Computed values

Al2 Cu3 O12 W2(100) surface (Pn-3) / r2SCAN+U / surface energy per unit area: 1.3 J/m2
Bi1 K1 O3(100) surface (Fd-3m) / DFT (r2SCAN) (remark: may be polar) / surface energy per unit area: 0.8 J/m2
Ca1 N4 Sr1 Ti1 Zr1(001) surface (P4mm) / DFT (r2SCAN) / surface energy per unit area: 0.9 J/m2
Ga1 Ni1 Sn1(221) surface (Cmce), NM calculation / DFT (r2SCAN) / surface energy per unit area: 0.8 J/m2